Simulation summary

Within DFT-r2SCAN, hexagonal Ti₃Rh₂In₃ [P-62m] is found to have a density of states at the Fermi level of 0.41 per eV per atom.